Relaxed structures from a DFT study of these cases:
- an O vacancy with added 2 F near the interface of orthorhombic HfO2(100) on amorphous SiO2
- an O vacancy near the interface of orthorhombic HfO2(100) on amorphous SiO2

They can include metastable forms and reference structures, such as a clean host or a free molecule. Learned potentials proposed many of the starting structures, and made any amorphous part.

A periodic cell (F2Hf50O173Si37, charge +2), relaxed in r2SCAN:
262
Lattice="11.2608 0 0 0.0512 11.2991 0 0 0 25.829" pbc="T T T"
O 9.645 7.969 0.013
O 11.155 10.221 0.038
O 6.687 1.084 0.135
O 2.868 6 0.145
O 4.931 7.636 0.235
O 9.252 1.91 0.306
O 0.337 6.762 0.336
O 7.232 8.842 0.274
O 4.842 4.153 0.413
O 2.45 10.918 0.369
Hf 2.373 1.836 0.97
Hf 9.056 4.107 0.955
Hf 1.08 4.954 0.978
Hf 3.565 9.316 1.119
Hf 11.246 8.58 1.198
Hf 6.792 10.694 1.239
Hf 5.861 2.789 1.341
Hf 4.613 5.875 1.305
Hf 10.406 0.609 1.428
Hf 8.183 7.378 1.409
O 8.738 10.698 1.747
O 4.202 1.598 1.792
O 10.853 3.682 1.842
O 6.548 6.178 1.876
O 1.857 8.422 1.877
O 7.647 3.319 2.418
O 1.997 3.383 2.437
O 5.31 10.05 2.4
O 0.931 1.082 2.452
O 3.165 5.563 2.637
O 8.844 5.582 2.58
O 9.877 7.901 2.556
O 6.446 1.017 2.711
O 4.146 7.868 2.659
O 10.983 10.186 2.671
O 5.264 4.014 3.02
O 0.696 6.109 2.95
O 7.466 8.606 3.014
O 3.008 10.661 3.013
O 9.748 1.609 3.116
Hf 4.588 0.516 3.604
Hf 0.236 2.834 3.616
Hf 7.018 5.093 3.643
Hf 2.4 7.294 3.615
Hf 9.219 9.659 3.706
Hf 7.899 1.805 4.006
Hf 3.397 4.059 4.005
Hf 10.243 6.28 4.016
Hf 5.622 8.551 3.971
Hf 1.247 10.83 3.975
O 3.459 1.957 4.457
O 10.27 4.213 4.515
O 5.785 6.491 4.491
O 1.221 8.739 4.497
O 8.028 11.045 4.523
O 0.487 1.278 5.021
O 5.021 10.313 5.03
O 7.242 3.552 5.05
O 2.716 5.802 5.107
O 9.498 8.075 5.053
O 1.643 3.535 5.208
O 8.408 5.802 5.217
O 3.896 8.047 5.247
O 10.649 10.334 5.237
O 6.111 1.296 5.289
O 4.621 4.24 5.722
O 0.143 6.506 5.732
O 6.878 8.784 5.715
O 2.437 11.034 5.72
O 9.093 2.011 5.752
Hf 2.276 1.793 6.258
Hf 9.046 4.062 6.275
Hf 4.531 6.32 6.267
Hf 0.039 8.596 6.251
Hf 6.789 10.859 6.264
Hf 10.297 0.621 6.585
Hf 5.812 2.87 6.642
Hf 1.33 5.11 6.644
Hf 8.048 7.39 6.591
Hf 3.621 9.633 6.61
O 6.368 6.19 7.134
O 1.888 8.524 7.134
O 8.606 10.771 7.142
O 4.087 1.727 7.193
O 10.87 3.938 7.151
O 0.811 1.12 7.585
O 9.822 7.925 7.635
O 7.59 3.417 7.707
O 3.113 5.638 7.681
O 5.377 10.201 7.694
O 8.728 5.653 7.845
O 4.267 7.92 7.842
O 10.96 10.159 7.785
O 6.467 1.152 7.92
O 1.959 3.366 7.9
O 0.726 6.233 8.345
O 9.712 1.71 8.399
O 5.226 3.951 8.416
O 7.451 8.501 8.372
O 3.043 10.762 8.373
Hf 2.463 7.408 8.849
Hf 9.125 9.69 8.834
Hf 4.703 0.634 8.937
Hf 0.158 2.865 8.907
Hf 6.919 5.187 8.896
Hf 1.18 10.793 9.099
Hf 10.141 6.408 9.179
Hf 7.871 1.896 9.299
Hf 3.4 4.013 9.31
Hf 5.627 8.683 9.314
O 1.137 8.729 9.655
O 10.289 4.35 9.795
O 5.735 6.598 9.78
O 3.476 1.936 9.936
O 8.081 11.154 9.88
O 0.568 1.224 10.106
O 2.714 5.8 10.234
O 9.506 8.132 10.242
O 10.58 10.361 10.3
O 7.277 3.688 10.39
O 8.332 5.947 10.43
O 3.777 8.178 10.421
O 5.013 10.437 10.353
O 6.123 1.474 10.587
O 1.58 3.517 10.582
O 4.616 4.262 11.022
O 0.03 6.567 11.021
O 2.158 10.835 11.037
O 9.14 2.165 11.05
O 6.876 8.875 11.08
Hf 11.226 8.663 11.343
Hf 9.041 4.223 11.433
Hf 4.442 6.367 11.388
Hf 2.152 1.57 11.454
Hf 6.742 10.963 11.639
Hf 10.011 0.447 11.661
Hf 1.238 5.236 11.814
Hf 8.045 7.451 11.957
Hf 5.951 3.085 12.098
Hf 3.476 9.722 12.146
F 1.808 8.292 12.187
O 10.853 3.946 12.478
O 6.15 6.061 12.49
O 8.476 11.063 12.539
O 0.311 1.447 12.64
O 3.513 0.819 12.816
O 3.017 5.863 12.79
F 4.454 7.973 12.753
O 10.971 10.227 12.847
O 8.834 5.697 12.944
O 9.745 8.167 12.851
O 6.109 1.281 13.078
O 5.269 10.334 13.102
O 1.949 3.239 13.194
O 7.722 3.572 13.191
Si 0.328 2.859 13.409
O 4.552 3.358 13.557
O 0.837 5.831 13.745
Si 4.838 0.505 13.751
O 7.177 7.922 13.753
Si 10.284 9.242 13.971
O 2.7 9.828 13.988
Si 6.169 6.711 14.053
Si 8.188 4.834 14.177
Si 2.331 6.091 14.3
Si 3.179 3.457 14.363
O 0.332 8.679 14.713
O 11.092 2.724 14.881
O 6.919 5.531 14.905
O 4.811 6.734 14.905
O 2.858 4.822 15.149
O 2.517 7.453 15.11
Si 1.895 8.951 15.062
O 9.188 9.593 15.094
O 4.768 0.667 15.364
O 2.841 2.276 15.415
O 9.235 4.787 15.402
O 0.391 0.315 15.934
Si 11.06 1.787 16.198
Si 4.083 1.802 16.345
O 9.583 7.319 16.354
O 5.003 3.146 16.485
O 9.5 1.603 16.566
Si 9.239 8.901 16.585
O 1.859 9.564 16.567
Si 9.575 5.74 16.702
Si 0.622 10.467 17.091
O 7.465 3.088 17.227
O 0.587 2.621 17.332
O 10.96 5.113 17.257
O 10.494 9.634 17.329
O 7.823 9.094 17.38
Si 6.004 3.586 17.686
O 3.655 1.373 17.848
Si 8.666 2.202 17.814
O 8.568 5.535 17.925
O 6.05 5.153 18.111
Si 11.118 3.786 18.191
O 0.984 11.257 18.455
O 8.034 0.983 18.65
O 9.7 3.128 18.668
Si 7.338 5.782 18.914
Si 7.108 8.876 18.852
O 5.551 2.732 18.984
O 5.495 9.021 19.142
Si 4.247 1.84 19.311
O 7.36 7.344 19.256
O 0.752 4.176 19.451
O 1.284 6.83 19.67
O 7.83 9.925 19.848
Si 8.464 0.082 19.919
Si 0.38 10.898 19.913
O 0.56 9.313 20.027
O 10.099 11.264 19.956
O 4.7 0.524 20.105
O 7.503 5.021 20.329
O 3.306 2.66 20.369
Si 1.204 5.38 20.394
O 3.1 8.683 20.363
Si 1.566 8.181 20.527
Si 4.709 8.756 20.558
O 2.682 5.115 20.963
O 1.049 0.41 21.099
O 8.041 0.855 21.249
O 5.128 4.322 21.178
O 5.212 7.406 21.308
Si 3.613 3.896 21.41
Si 6.64 4.6 21.627
Si 4.715 0.161 21.686
O 0.194 5.482 21.663
O 5.086 9.889 21.664
O 1.099 7.909 22.067
O 7.29 3.251 22.213
O 3.306 0.419 22.389
Si 7.279 1.657 22.383
Si 1.727 0.632 22.528
O 5.78 1.066 22.498
O 6.55 5.755 22.773
Si 0.46 6.603 22.799
Si 5.5 6.989 22.844
O 3.414 3.658 23.015
O 1.428 2.105 23.146
O 4.114 6.653 23.617
O 1.247 10.864 23.645
O 10.364 6.765 23.661
O 6.179 8.188 23.73
O 8.1 1.399 23.765
O 1.616 6.178 23.836
Si 2.532 2.851 24.102
Si 2.84 6.915 24.601
O 3.359 1.774 24.982
Si 7.891 1.924 25.245
Si 10.144 6.425 25.237
O 2.653 8.434 25.151
Si 5.862 8.659 25.222
Si 1.135 11.061 25.224
O 1.868 3.57 25.472
O 10.637 4.778 25.511
O 7.396 3.423 25.615
O 5.183 10.086 25.61
O 0.582 1.232 25.751
O 8.601 5.881 25.802

A periodic cell (F2Hf50O173Si37), relaxed in r2SCAN:
262
Lattice="11.2608 0 0 0.0512 11.2991 0 0 0 25.829" pbc="T T T"
O 9.639 7.976 0.011
O 11.15 10.224 0.034
O 6.695 1.082 0.131
O 2.871 6.015 0.147
O 4.942 7.637 0.213
O 9.263 1.9 0.286
O 0.34 6.766 0.318
O 7.238 8.847 0.274
O 4.853 4.139 0.409
O 2.435 10.911 0.387
Hf 2.397 1.836 0.946
Hf 9.071 4.112 0.942
Hf 1.092 4.957 0.945
Hf 3.547 9.292 1.071
Hf 11.246 8.576 1.188
Hf 6.8 10.695 1.244
Hf 5.873 2.791 1.342
Hf 4.614 5.871 1.279
Hf 10.418 0.612 1.43
Hf 8.192 7.379 1.403
O 8.748 10.703 1.745
O 4.22 1.595 1.783
O 10.863 3.68 1.829
O 6.551 6.178 1.867
O 1.854 8.419 1.877
O 0.944 1.087 2.448
O 7.667 3.319 2.408
O 2.014 3.391 2.424
O 5.317 10.053 2.392
O 3.203 5.565 2.644
O 8.856 5.584 2.572
O 4.156 7.873 2.629
O 9.888 7.901 2.553
O 6.462 1.015 2.711
O 10.992 10.19 2.667
O 0.714 6.104 2.938
O 5.287 3.995 3.023
O 7.478 8.616 3.001
O 3.018 10.669 3.024
O 9.761 1.615 3.11
Hf 4.594 0.515 3.596
Hf 0.26 2.839 3.601
Hf 7.031 5.095 3.633
Hf 2.416 7.3 3.601
Hf 9.235 9.66 3.704
Hf 7.913 1.808 4.005
Hf 3.413 4.059 4.003
Hf 10.263 6.279 4.007
Hf 5.628 8.558 3.95
Hf 1.26 10.832 3.971
O 3.475 1.959 4.452
O 10.29 4.214 4.505
O 5.801 6.497 4.474
O 1.23 8.741 4.489
O 8.049 11.048 4.517
O 0.502 1.284 5.015
O 7.263 3.556 5.043
O 9.515 8.076 5.042
O 5.041 10.316 5.018
O 2.731 5.804 5.099
O 1.66 3.537 5.198
O 8.431 5.804 5.208
O 3.901 8.054 5.209
O 10.662 10.338 5.239
O 6.136 1.296 5.291
O 9.114 2.014 5.747
O 4.643 4.24 5.708
O 0.161 6.507 5.72
O 6.897 8.785 5.695
O 2.451 11.039 5.714
Hf 0.052 8.599 6.247
Hf 2.289 1.795 6.256
Hf 9.069 4.066 6.271
Hf 4.553 6.328 6.251
Hf 6.816 10.859 6.261
Hf 10.321 0.628 6.593
Hf 5.832 2.877 6.642
Hf 1.346 5.112 6.638
Hf 8.065 7.395 6.588
Hf 3.643 9.637 6.59
O 10.889 3.934 7.145
O 6.397 6.177 7.109
O 1.906 8.536 7.117
O 8.63 10.782 7.142
O 4.106 1.732 7.182
O 0.836 1.116 7.583
O 9.842 7.924 7.617
O 7.621 3.413 7.697
O 3.133 5.638 7.661
O 5.391 10.21 7.667
O 8.751 5.66 7.849
O 4.309 7.914 7.769
O 10.983 10.161 7.787
O 6.497 1.152 7.924
O 1.975 3.362 7.884
O 0.737 6.226 8.33
O 7.474 8.527 8.346
O 9.741 1.713 8.401
O 5.25 3.953 8.393
O 3.066 10.755 8.367
Hf 2.487 7.412 8.817
Hf 9.157 9.684 8.837
Hf 4.729 0.635 8.929
Hf 0.185 2.876 8.92
Hf 6.957 5.183 8.891
Hf 1.21 10.774 9.113
Hf 10.17 6.403 9.199
Hf 7.903 1.907 9.307
Hf 3.406 4.006 9.305
Hf 5.638 8.694 9.293
O 5.813 6.616 9.741
O 1.145 8.719 9.652
O 10.291 4.344 9.789
O 3.499 1.917 9.943
O 8.146 11.175 9.913
O 0.603 1.22 10.096
O 2.73 5.797 10.202
O 9.552 8.133 10.198
O 3.794 8.156 10.273
O 5.082 10.449 10.309
O 10.609 10.358 10.308
O 7.318 3.695 10.381
O 8.356 5.956 10.466
O 6.153 1.49 10.579
O 1.609 3.508 10.577
O 4.649 4.236 10.953
O 0.051 6.566 11.045
O 9.181 2.185 11.056
O 6.904 8.879 11.081
O 2.176 10.837 11.061
Hf 4.449 6.386 11.292
Hf 11.22 8.636 11.342
Hf 2.153 1.59 11.442
Hf 9.074 4.247 11.458
Hf 6.735 10.958 11.633
Hf 9.983 0.432 11.656
Hf 1.325 5.311 11.938
Hf 5.966 3.123 12.075
Hf 7.946 7.416 12.056
F 1.838 8.303 12.169
Hf 3.396 9.789 12.338
O 6.119 5.934 12.438
O 10.895 4.03 12.515
O 0.282 1.47 12.617
F 4.503 8.067 12.551
O 8.461 11.074 12.565
O 3.213 5.768 12.735
O 9.677 8.182 12.843
O 3.473 0.737 12.878
O 10.96 10.213 12.859
O 6.107 1.295 13.047
O 8.815 5.694 12.997
O 5.28 10.349 13.148
O 1.958 3.219 13.182
O 7.76 3.544 13.183
Si 0.333 2.879 13.385
O 4.536 3.273 13.526
Si 4.864 0.535 13.766
O 1.191 5.986 13.752
O 7.007 7.761 13.798
Si 5.98 6.524 14.036
Si 10.239 9.238 13.971
O 2.628 9.725 14.136
Si 8.141 4.816 14.205
Si 3.177 3.433 14.359
Si 2.821 6.197 14.391
O 4.519 6.627 14.602
O 0.238 8.669 14.778
O 11.099 2.762 14.859
O 6.788 5.373 14.876
O 9.095 9.582 15.061
O 2.912 4.757 15.179
Si 1.796 8.848 15.226
O 4.811 0.679 15.386
O 2.841 2.231 15.406
O 9.187 4.797 15.436
O 2.414 7.405 15.425
O 0.333 0.343 15.922
Si 11.056 1.837 16.174
Si 4.077 1.793 16.353
O 9.497 7.336 16.391
O 9.491 1.681 16.534
O 4.997 3.132 16.517
Si 9.127 8.916 16.559
Si 9.534 5.753 16.72
O 1.703 9.577 16.689
Si 0.47 10.519 17.112
O 0.59 2.673 17.303
O 7.456 3.076 17.287
O 10.929 5.158 17.287
O 7.697 9.099 17.342
O 10.325 9.709 17.334
Si 5.99 3.572 17.716
Si 8.69 2.212 17.825
O 3.64 1.362 17.86
O 8.542 5.522 17.955
O 6.022 5.137 18.147
Si 11.122 3.818 18.186
O 0.687 0.083 18.461
O 8.141 0.937 18.634
O 9.722 3.131 18.687
Si 7.029 8.87 18.826
Si 7.312 5.779 18.933
O 5.546 2.707 19.01
O 5.423 9.002 19.141
O 7.314 7.348 19.24
Si 4.232 1.827 19.324
O 0.76 4.186 19.452
O 1.294 6.828 19.678
O 7.745 9.919 19.824
Si 8.42 0.048 19.947
O 0.621 9.336 19.923
Si 0.314 10.906 19.946
O 4.682 0.51 20.118
O 10.024 11.128 20.197
O 3.299 2.656 20.382
O 7.495 5.041 20.359
Si 1.204 5.383 20.408
O 3.091 8.671 20.436
Si 1.548 8.19 20.523
Si 4.697 8.747 20.588
O 2.676 5.109 20.982
O 1.03 0.419 21.096
O 7.902 0.873 21.209
O 5.118 4.333 21.172
O 5.226 7.401 21.321
Si 3.61 3.89 21.427
Si 6.621 4.61 21.648
Si 4.692 0.153 21.702
O 0.192 5.494 21.671
O 5.105 9.889 21.675
O 0.995 7.958 22.037
O 7.261 3.258 22.234
O 3.27 0.375 22.375
Si 7.221 1.664 22.398
Si 1.703 0.644 22.532
O 5.718 1.087 22.534
O 6.535 5.752 22.801
Si 0.435 6.632 22.803
Si 5.492 6.994 22.868
O 3.437 3.644 23.027
O 1.428 2.131 23.116
O 4.108 6.666 23.627
O 1.213 10.883 23.645
O 10.34 6.766 23.663
O 6.193 8.197 23.727
O 8.081 1.386 23.75
O 1.617 6.246 23.817
Si 2.541 2.834 24.111
Si 2.836 6.954 24.626
O 3.323 1.718 24.957
O 2.672 8.483 25.127
Si 7.898 1.919 25.239
Si 10.141 6.43 25.249
Si 5.873 8.671 25.22
Si 1.135 11.066 25.231
O 1.885 3.571 25.464
O 10.636 4.781 25.497
O 7.411 3.421 25.597
O 5.197 10.097 25.598
O 0.58 1.236 25.751
O 8.594 5.884 25.799

A periodic cell (F2Hf50O173Si37, charge +1, net moment 1 μB), relaxed in r2SCAN:
262
Lattice="11.2608 0 0 0.0512 11.2991 0 0 0 25.829" pbc="T T T"
O 9.632 7.983 0.015
O 11.149 10.228 0.032
O 6.685 1.089 0.133
O 2.868 6.014 0.17
O 4.94 7.633 0.221
O 9.252 1.91 0.304
O 0.326 6.764 0.336
O 7.23 8.846 0.278
O 4.84 4.139 0.423
O 2.433 10.908 0.396
Hf 2.394 1.838 0.943
Hf 9.061 4.119 0.944
Hf 1.082 4.948 0.92
Hf 3.541 9.28 1.058
Hf 11.237 8.582 1.189
Hf 6.786 10.696 1.238
Hf 5.868 2.792 1.348
Hf 4.609 5.87 1.292
Hf 10.412 0.614 1.426
Hf 8.185 7.385 1.408
O 4.211 1.599 1.794
O 10.854 3.691 1.833
O 8.736 10.702 1.751
O 6.543 6.184 1.882
O 1.845 8.424 1.884
O 7.658 3.328 2.419
O 2.008 3.4 2.425
O 5.311 10.061 2.402
O 0.933 1.095 2.451
O 8.848 5.59 2.58
O 4.147 7.883 2.642
O 9.879 7.909 2.56
O 6.457 1.019 2.713
O 3.208 5.576 2.67
O 10.985 10.195 2.669
O 5.277 3.995 3.04
O 0.709 6.113 2.959
O 7.466 8.613 3.018
O 3.009 10.678 3.045
O 9.751 1.617 3.116
Hf 4.585 0.52 3.596
Hf 0.248 2.845 3.596
Hf 7.017 5.102 3.637
Hf 2.401 7.305 3.599
Hf 9.219 9.669 3.7
Hf 7.902 1.815 4
Hf 3.4 4.062 4.006
Hf 10.253 6.285 4.006
Hf 5.614 8.563 3.958
Hf 1.249 10.839 3.97
O 3.46 1.96 4.466
O 10.272 4.218 4.513
O 5.787 6.5 4.499
O 1.219 8.746 4.501
O 8.032 11.055 4.528
O 0.489 1.29 5.019
O 5.025 10.325 5.037
O 7.245 3.562 5.056
O 2.714 5.813 5.12
O 9.501 8.084 5.052
O 1.645 3.542 5.204
O 8.407 5.812 5.216
O 3.895 8.06 5.239
O 10.644 10.343 5.236
O 6.111 1.309 5.288
O 4.622 4.25 5.731
O 0.137 6.511 5.737
O 6.878 8.793 5.715
O 2.431 11.038 5.735
O 9.09 2.022 5.753
Hf 0.042 8.606 6.24
Hf 2.274 1.796 6.252
Hf 9.05 4.073 6.264
Hf 4.529 6.333 6.258
Hf 6.792 10.87 6.259
Hf 10.297 0.631 6.579
Hf 5.815 2.879 6.638
Hf 1.331 5.116 6.634
Hf 8.052 7.403 6.584
Hf 3.63 9.644 6.607
O 10.868 3.949 7.148
O 1.898 8.529 7.129
O 8.607 10.774 7.145
O 4.088 1.746 7.203
O 6.362 6.205 7.152
O 0.808 1.123 7.583
O 9.825 7.935 7.63
O 7.589 3.439 7.718
O 3.117 5.637 7.691
O 5.387 10.21 7.706
O 8.733 5.665 7.84
O 4.287 7.917 7.831
O 10.964 10.165 7.779
O 6.481 1.159 7.905
O 1.941 3.365 7.89
O 0.738 6.236 8.34
O 9.705 1.722 8.389
O 5.227 3.966 8.43
O 7.455 8.506 8.376
O 3.052 10.759 8.375
Hf 2.47 7.42 8.83
Hf 9.131 9.7 8.828
Hf 4.716 0.647 8.937
Hf 0.139 2.869 8.904
Hf 6.931 5.202 8.884
Hf 1.187 10.798 9.087
Hf 10.162 6.417 9.166
Hf 7.855 1.928 9.304
Hf 3.377 3.995 9.284
Hf 5.629 8.695 9.328
O 1.135 8.733 9.638
O 10.275 4.362 9.783
O 3.439 1.916 9.915
O 5.772 6.606 9.861
O 8.134 11.197 9.903
O 0.567 1.222 10.095
O 9.539 8.144 10.226
O 2.713 5.808 10.252
O 10.591 10.363 10.292
O 7.252 3.73 10.42
O 8.341 5.978 10.425
O 3.762 8.178 10.375
O 5.011 10.439 10.361
O 6.116 1.486 10.537
O 1.557 3.522 10.589
O 9.152 2.2 11.021
O 4.513 4.21 11.015
O 0.043 6.574 11.006
O 2.15 10.822 11.046
O 6.93 8.928 11.054
Hf 11.254 8.676 11.33
Hf 2.131 1.572 11.443
Hf 9.035 4.243 11.426
Hf 4.399 6.328 11.353
Hf 9.973 0.457 11.628
Hf 6.735 11.016 11.62
Hf 1.256 5.259 11.853
Hf 8.107 7.488 11.913
Hf 5.927 3.245 12.175
F 1.823 8.286 12.166
Hf 3.485 9.724 12.157
O 10.839 3.99 12.499
O 0.272 1.479 12.611
O 5.924 5.59 12.583
F 4.569 7.974 12.621
O 8.455 11.109 12.56
O 3.463 0.79 12.835
O 9.74 8.203 12.839
O 10.96 10.26 12.836
O 8.808 5.719 12.927
O 2.97 5.968 12.905
O 6.066 1.36 13.036
O 5.284 10.378 13.098
O 1.92 3.249 13.211
O 7.834 3.539 13.219
Si 0.299 2.873 13.406
O 4.487 3.338 13.601
O 7.026 7.686 13.585
Si 4.829 0.55 13.73
O 0.624 5.761 13.687
Si 6.134 6.431 14.015
Si 10.272 9.284 13.961
O 2.74 9.701 14.012
Si 8.282 4.815 14.196
Si 3.11 3.443 14.398
Si 3.211 6.239 14.541
O 0.299 8.711 14.711
O 4.751 6.637 14.786
O 11.075 2.717 14.879
O 6.977 5.404 14.937
Si 1.865 8.889 15.091
O 9.144 9.583 15.074
O 2.882 4.808 15.2
O 2.36 7.368 15.243
O 4.761 0.696 15.347
O 9.365 4.82 15.385
O 2.791 2.263 15.454
O 0.395 0.333 15.935
Si 11.055 1.799 16.206
Si 4.066 1.801 16.349
O 9.594 7.34 16.379
O 4.983 3.148 16.493
O 9.499 1.598 16.581
Si 9.224 8.915 16.577
O 1.833 9.562 16.575
Si 9.615 5.757 16.711
Si 0.608 10.481 17.088
O 7.459 3.077 17.218
O 0.573 2.643 17.338
O 10.976 5.152 17.341
O 10.462 9.676 17.315
O 7.802 9.101 17.369
Si 6.001 3.579 17.682
Si 8.661 2.202 17.822
O 3.661 1.356 17.853
O 8.547 5.523 17.879
O 6.04 5.146 18.106
Si 11.113 3.795 18.224
O 0.968 11.268 18.455
O 8.03 0.984 18.662
O 9.687 3.133 18.679
Si 7.097 8.867 18.845
Si 7.34 5.774 18.894
O 5.562 2.72 18.979
O 5.484 8.994 19.14
O 7.368 7.336 19.236
Si 4.261 1.825 19.313
O 0.741 4.143 19.501
O 1.289 6.802 19.689
O 7.812 9.919 19.842
Si 8.456 0.07 19.923
Si 0.374 10.883 19.913
O 0.57 9.297 19.998
O 10.088 11.231 19.956
O 4.724 0.509 20.098
O 7.51 5.018 20.313
O 3.321 2.644 20.37
Si 1.202 5.359 20.429
O 3.098 8.666 20.367
Si 1.562 8.166 20.53
Si 4.707 8.736 20.565
O 2.68 5.089 20.989
O 1.03 0.393 21.103
O 5.132 4.324 21.152
O 8.041 0.835 21.259
O 5.209 7.388 21.314
Si 3.627 3.876 21.42
Si 6.642 4.597 21.612
Si 4.717 0.146 21.681
O 0.195 5.481 21.695
O 5.095 9.874 21.659
O 1.082 7.917 22.066
O 7.288 3.241 22.187
O 3.297 0.396 22.355
Si 7.275 1.649 22.384
Si 1.725 0.636 22.525
O 5.776 1.056 22.495
O 6.551 5.742 22.766
Si 0.459 6.614 22.823
Si 5.494 6.973 22.857
O 3.464 3.624 23.022
O 1.442 2.123 23.109
O 4.117 6.638 23.634
O 1.246 10.878 23.649
O 10.359 6.784 23.671
O 6.189 8.177 23.726
O 8.095 1.405 23.765
O 1.62 6.202 23.855
Si 2.553 2.827 24.102
Si 2.846 6.934 24.632
O 3.327 1.715 24.963
O 2.675 8.467 25.126
Si 7.891 1.928 25.248
Si 5.87 8.661 25.215
Si 1.138 11.066 25.23
Si 10.134 6.438 25.25
O 1.886 3.569 25.453
O 10.624 4.781 25.491
O 7.4 3.429 25.61
O 5.192 10.089 25.596
O 0.579 1.236 25.752
O 8.588 5.892 25.804
